{"formula": "3C-CSi", "case": "Zn atom occupying a C lattice site, +4 charge state, Zn relaxes to an interstitial-like position next to the vacated site", "xc": "HSE06 (partly with r2SCAN force constants) + T-matrix", "remark": "not checked against measurements; the defect's scattering is probably a little low; a charged defect's resonance can depend on the cell's size; from a small supercell, whose images affect the defect strongly", "lowest resonant phonon-scattering frequency (sharp or broad, from the scattering phase shifts) [THz]": 3.3}